{"formula": "monoclinic AsSZr", "sg": "C2/m, monoclinic", "case": "neutral missing Zr atom, cell size N_atoms = 30", "xc": "HSE06", "electronic density of states near the Fermi level (within about 0.4 eV) [states/eV per atom]": 0.184}
{"formula": "tetragonal AlPt4Sc2Si3", "sg": "P-4m2, tetragonal", "case": "neutral interstitial Sc, cell size N_atoms = 40", "xc": "GGA-PBEsol", "electronic density of states near the Fermi level (within about 0.4 eV) [states/eV per atom]": 0.508}
{"formula": "tetragonal La5Se4Tl", "sg": "I4/m, tetragonal", "xc": "SOGGA", "electronic density of states near the Fermi level (within about 0.4 eV) [states/eV per atom]": 0.497}
{"formula": "hexagonal GeN2Ti3", "sg": "P63/mmc, hexagonal", "case": "C replacing N, substituted fraction x = 1/16", "xc": "HSE12s", "electronic density of states near the Fermi level (within about 0.4 eV) [states/eV per atom]": 0.362}